## β-Ga$_{2}$O$_{3}$, Be-on-Ga substitution paired with a Ge-on-Ga substitution, charge +1, spin 1/2, on the Ga site with 4 O at a mean 1.84 Å and the Ga site with 4 O at a mean 1.84 Å, about C1 symmetry, nucleus: Ga with 6 O at 1.91 to 2.12 Å, 2.12 Å from the atom with the most spin
PBEsol on HSE06 geometries results
remark: the isotropic part lacks core polarization
isotropic ⁶⁹Ga hyperfine coupling a: -47.5 MHz
axial ⁶⁹Ga hyperfine coupling b (A∥ = a + 2b): -0.87 MHz

## GaN, As-on-N substitution paired with a Mg-on-Ga substitution, charge 0, spin 1/2, about C3v symmetry, nucleus: Ga with 3 N at 1.92 to 1.94 Å and 1 As at 2.29 Å, 2.29 Å from the atom with the most spin, mean of 3 alike
HSE results
remark: the isotropic part lacks core polarization
isotropic ⁶⁹Ga hyperfine coupling a: -38.0 MHz
axial ⁶⁹Ga hyperfine coupling b (A∥ = a + 2b): 4.89 MHz

## GaAs, Si-on-As substitution paired with a Ga monovacancy, charge -1, spin 1/2, about Cs symmetry, nucleus: Ga with 4 As at 2.45 to 2.47 Å, 2.46 Å from the atom with the most spin
DD-PBE0 on HSE06 geometries results
remark: this charge is never the stable one; the isotropic part lacks core polarization
isotropic ⁶⁹Ga hyperfine coupling a: -34.4 MHz
axial ⁶⁹Ga hyperfine coupling b (A∥ = a + 2b): 2.73 MHz